crystal & symmetry & case & functional & remark & result & lab value \\
\hline
LiAl2TaW2N6 & C2221 & - & DFT-r2SCAN & - & theoretical density 10.49 g cm⁻³; energy above the convex hull of competing phases 31 meV/atom; E_coh 6.28 eV/atom & - \\
BaTa10W12As4 & P4/mmm & - & r²SCAN+rVV10 & - & γ (most stable face and termination) 0.86 J/m^2; work function Φ for the most stable facet and termination 2.00 eV & - \\
SrCe2O4 & Fd-3m & - & DFT-HSE06 & - & theoretical VBM–CBM gap 2.47 eV & - \\
CeNdAl2O6 & R32 & - & r²SCAN+U & - & theoretical density 6.75 g cm⁻³; energy above the convex hull of competing phases 2 meV/atom & - \\
TiRh2Cu & P42/mmc, tetragonal & - & DFT-r2SCAN & - & bulk elastic modulus 222 GPa & - \\
CuAl3O6 & R3, rhombohedral & - & DFT-r2SCAN & - & maximum magnetic moment on an individual atom 1.03 μ_B; magnetisation μ_0M 0.27 T; magnetic energy difference ΔE = E_other − E_FM (lowest-energy other order) 3 meV per magnetic atom & - \\
Er5Pd2Cu & I4/mcm, tetragonal & - & DFT-r2SCAN & - & volume 23.5 A^3/atom & - \\
MoB & Pnma, orthorhombic & - & DFT-r2SCAN & - & theoretical density 8.59 g cm⁻³; energy above the convex hull of competing phases 27 meV/atom; E_coh 6.39 eV/atom; Fermi-level density of states 0.46 per eV per atom & MoB (α, I41/amd): density = 8.8 g/cm³ \\
Tl2V2O7 & P21/c & - & r²SCAN+U & - & volume 17.2 A^3/atom & - \\
CaNiO3 & P6322, hexagonal & - & a learned potential, on slabs that it relaxed and DFT didn't & - & weighted surface energy ⟨γ⟩ from the Wulff construction (slabs optimised with an ML potential, not with DFT) 1.11 J/m^2; surface area share of the dominant form in the equilibrium morphology (slabs relaxed by ML potential, not DFT) 64 %; flatness of the Wulff construction from slabs optimized with a machine-learned interatomic potential and not with DFT 1; elongation of the Wulff construction from slabs optimized with a machine learning interatomic potential but not with DFT 1.91; ECS sphericity from MLFF-relaxed slabs without DFT relaxation 0.88 & - \\
Cu11ZnGa4 & Pm-3m, cubic & (110) surface & RPBE & relaxed again to a volume 8% larger than its try's & hydrogen adsorption energy calculated with the RPBE functional -0.16 eV; RPBE-calculated adsorption energy E_ads for CH3 1.06 eV; energy of adsorption of H minus that of CH3 using the Hammer–Hansen–Nørskov revised PBE (RPBE) functional -1.22 eV & - \\
LiCuAl2Te4 & I-4 & - & r²SCAN+rVV10 & - & modulus of rigidity 20 GPa; Young's modulus of elasticity 52 GPa & - \\
Co3Al3Si & R-3m & (10-11) surface & DFT-r2SCAN & - & surface energy 1.78 J/m^2 & - \\
Zn15SnS16 & I-43m, cubic & (100) surface & DFT-r2SCAN & perhaps lowered by a distortion & surface energy 0.87 J/m^2 & - \\
HgGeF6 & R-3, rhombohedral & - & r²SCAN+rVV10 & - & volume 12.9 A^3/atom & - \\
Ag3TaF8 & I422, tetragonal & - & DFT-r2SCAN & - & volume 14.3 A^3/atom & - \\
BaSbF7 & P-1, triclinic & ion: F, by: vacancy, directions: 1 & r²SCAN (on a learned potential's structures, which DFT didn't relax again where its forces were small, with any size correction from that potential's own relaxations) & - & E_m(V_F) along the lowest-barrier path 0.24 eV & - \\
CaY3Ge3 & R3c & - & DFT-r2SCAN & - & average energy of a set of vacancies 1.76 eV & - \\
PtIn2O4 & P21/c & - & DFT-HSE06 & - & theoretical minimum vertical gap between the valence and conduction bands 2.32 eV; theoretical energy gap including spin-orbit interaction 1.17 eV & - \\
Ni4Zn5As4 & P-43m, cubic & (210) surface, non-spin-polarized & DFT-r2SCAN & - & surface energy 0.71 J/m^2 & - \\
Cu2MgSiSe4 & Pmn21, orthorhombic & - & DFT-r2SCAN & - & modulus of rigidity 26 GPa; Young's modulus of elasticity 68 GPa & - \\
Ba7Ta16TcO48 & Cm & - & DFT-r2SCAN & - & heat of formation -3.15 eV/atom & - \\
Ag2V2O7 & C2/c, monoclinic & - & r²SCAN+U & - & net spin moment 0.00 μ_B/atom & - \\
Sc3WRu4 & R-3m & - & DFT-r2SCAN & - & net spin moment 0.00 μ_B/atom & - \\
IrSn2 & Cmce, orthorhombic & (311) surface & DFT-r2SCAN & - & workfunction 4.50 eV & - \\
MgHgTe2 & R3m & neutral Hg vacancy & r²SCAN+rVV10 & - & net moment change per monovacancy (ΔM_vac) 0.00 μ_B & - \\
ZnRe3N6 & P63/mcm, hexagonal & - & DFT-r2SCAN & - & theoretical density 10.51 g cm⁻³; energy above the convex hull of competing phases 53 meV/atom; E_coh 5.31 eV/atom; Fermi-level density of states 0.16 per eV per atom & - \\
LiAlSnSiN4 & I-4, tetragonal & - & DFT-r2SCAN & - & heat of formation -0.95 eV/atom & - \\
Hf3SnO8 & Cmmm & - & DFT-r2SCAN & - & volume 12.4 A^3/atom & - \\
Ba2RhO4 & I4/mmm, tetragonal & - & DFT-r2SCAN & - & volume 15.3 A^3/atom & - \\
LiAg23RuSb7O32 & C2, monoclinic & - & DFT-r2SCAN & - & heat of formation -0.79 eV/atom & - \\
Cs5As3O10 & C2, monoclinic & - & r²SCAN+rVV10 & - & bulk elastic modulus 27 GPa & - \\